Computed values

* hydrogenated amorphous silicon carbonitride (SiCN:H) with 39% H (modelled as Si36N22C28H54), reaction Si-N + H2O → Si-OH + H-N of one molecule with one Si-N bond, at one 1.77 Å bond picked for a low transition state, with the attacked Si bonded to 2 N and 2 C, and the leaving N to 1 H and 2 Si at angles of 116° and 118° to the bond, with the molecule beside it, before it reacts: r2SCAN+rVV10 (remark: the glass is a bond-switching model) internuclear distance r between the attacked silicon and the leaving nitrogen 1.78 Å, distance of the molecule's oxygen atom from the attacked silicon atom 4.12 Å, distance between the O of the molecule and the transferred H 0.97 Å, r(leaving N···transferred H) 3.30 Å
* gas-phase EI fragmentation pathway GaBr2 + e⁻ → GaBr + Br⁺ + 2e⁻: B2GP-PLYP-D3(BJ)//ωB97X-D3(BJ) (remark: not checked against measurements) 0 K thermochemical threshold energy 13.23 eV
* HfO2:Al,Sc (antipolar Pbca, Al = 3.12% of cations, Sc = 3.12% of cations, compensating V_O = 1.56% of O sites), zero stress, one Hf30AlScO63 special quasirandom structure (SQS): LDA (remark: not checked against measurements) calculated VBM–CBM gap (counting any defect levels) 3.84 eV
* h-BN-like GaN constrained to flat layers with 50% cation-site Sc forming continuous columns along [0001], no external stress, supercell composition Ga24Sc24N48: HSE06 on r2SCAN+rVV10 geometries (remark: this method missed its lab check) calculated VBM–CBM gap (counting any defect levels) 2.54 eV
* the gas-phase ligand exchange WF6 + SiCl4 → WClF5 + SiCl3F: ωB97X-D3(BJ) ΔS_rxn at 298 K and 1 bar 25.6 J/(mol K), zero-point energy correction to the reaction enthalpy 0.4 kJ mol⁻¹
* Ta-Be compound Ta3Be2 (P4/mbm, #127), r2SCAN lattice parameters and atomic positions: HSE06 + Boltzmann transport with a constant mean free path (remark: the same calculation in r2SCAN missed its lab check) initial slope dρ_H/dB of the ordinary Hall resistivity for B ∥ a at 295 K (negative if electron-like) 0.771 ×10⁻¹⁰ m³/C, ordinary weak-field Hall coefficient at 295 K with the field along the c axis (negative for electron-like carriers) 2.25 ×10⁻¹⁰ m³/C, low-field ordinary Hall constant at 295 K, averaged over field directions (positive if hole-like) 1.26 ×10⁻¹⁰ m³/C
* CO adsorbed on the NiSi (010) facet terminated by nickel and silicon (b axis shortest, c axis longest): detailed balance with unit sticking on RPBE//rev-vdW-DF2 (remark: the same calculation in rev-vdW-DF2 missed its lab check on binding energies) log10(k_d/s⁻¹) for desorption at 200 °C 7.1, log10(k_d/s⁻¹) for desorption at 300 °C 8.5, log10(k_d/s⁻¹) for desorption at 400 °C 9.5
* amorphous In-Ga-Zn-O (In:Ga:Zn = 2:1:1), O atom (bonded to 2 In and 1 Ga; 2.65 Å from the defect) at interstitial H (charge -1; as H on metal; nearest metals Zn at 1.6 Å, In at 2.1 Å, Ga at 2.7 Å, Zn at 2.8 Å and In at 3.2 Å): LAK on r2SCAN geometries (remark: such values missed their lab check; a learned potential made the glass; usually not the lowest form at this charge) ¹⁷O NMR quadrupolar coupling parameter C_Q 3.41 MHz
* aqueous conversion of [Sn(C6H5N3)(H2O)3]²⁺ (distorted seesaw, singlet, ligand bound by 1 ring N, protonated at ring N) to [Sn(C6H5N3)(H2O)4]²⁺ (square pyramidal, singlet, ligand bound by 1 ring N, protonated at ring N), balanced by liquid water; ligand, in any protonation state: benzotriazole: r2SCAN-D4/SMD//B3LYP-D4 with no outer waters (remark: not checked against measurements) standard Gibbs free energy change at 25 °C 9.4 kJ mol⁻¹
* alpha-quartz SiO2 (P3221), interstitial C, net spin 1 μB at charge -1 and 0 μB at charge -2: HISS + one-dimensional multiphonon theory with HSE06 coupling (remark: the repulsion is overstated; depends on where the coupling is taken; such values missed their lab check badly, and real capture can be far faster) direct non-radiative multiphonon capture cross-section for electrons at 300 K, defect initially in charge state -1 1.5e-20 cm²
* gas-phase reaction TiCp2Cl2 + SiH4 → TiCp2HCl + SiH3Cl: r2SCAN-D4//PBE0-D3(BJ) (remark: not checked against measurements) ΔH_rxn at 298 K 37.9 kJ mol⁻¹
* Si(001)-(2×1):H surface, apart from the reacting sites, reaction AsCl3(g) → AsCl2* + Cl* (dissociative adsorption) at the two atoms of one dimer (bare Si and bare Si), A = 2.36 nm² per surface cell: r2SCAN+rVV10 (remark: not checked against measurements) E_ads before reaction (negative = bound) -0.52 eV, E_rxn (product vs. separated reactants) -3.09 eV